First-principles data

With r²SCAN+rVV10, we obtain for the etch step (*O)3Si(CH3) + HF(g) + NH3(g) → (*O)2SiF(CH3) + *OH + NH3(g) (HF breaking the Si-O back bond, with NH3 as the proton's relay) on α-cristobalite SiO₂(101) with a surface Si-CH₃ density of 4.9 nm⁻² (1.63 nm² cell) a slab HOMO energy vs. vacuum before the reaction step of -7.32 eV, a LUMO level of the slab before the etch step (E_vac = 0) of -0.65 eV, a position of the slab's highest occupied electronic level after the step and loss of any gaseous product (vacuum level set to zero) of -7.43 eV and a position of the slab's lowest empty electronic level after the step and loss of any gaseous product (vacuum level set to zero) of -0.74 eV.